- methyl-terminated amorphous SiO$_{2}$ with residual OH (2.8 Si-CH$_{3}$ and 1.4 OH per nm²), a model of SiOCH, reaction Si(OH)(OtBu)3 → C12H27O4Si* + H* (by O-H scission, opening one of the surface's Si-O bonds; Si(OH)(OtBu)3 = tris(tert-butoxy)(hydroxy)silane), 1.45 nm² supercell: rev-vdW-DF2//r²SCAN+rVV10 (remark: r2SCAN+rVV10 missed its lab check on barriers; a lower path may exist; one patch of a glass that a learned potential made; the slab may have a lower form) reaction barrier from the adsorbed state 1.46 eV, ΔE$_{TS}$ (vs. separated reactants) 0.47 eV
- Si(001)-(2×1) with SB steps having rebonded edges and H passivation away from the reaction site, reaction Ge2H6(g) → GeH3* + GeH3* (dissociative adsorption) at the two atoms of the upper terrace's last dimer (bare Si and bare Si), 4.73 nm² surface cell: RPBE//r²SCAN+rVV10 (remark: r2SCAN+rVV10 missed its lab check on barriers) energy barrier measured from the adsorbed state 0.49 eV, relative energy of the transition state (zero = separated reactants) 0.59 eV, maximum uphill energy along the reaction pathway, from any state to any later one 0.59 eV